Simulation summary

r²SCAN predicts that Pd2PtCu (space group Cmcm) has a field gradient Vzz (Pt) of 3.54 ×10²¹ V/m² and a field gradient's asymmetry (Pt) of 0.18.
r2SCAN with spin–orbit coupling gives tetragonal La2MgFeC (space group P4/mmm) an orbital moments (spins along a, Fe) of 0.036 μB.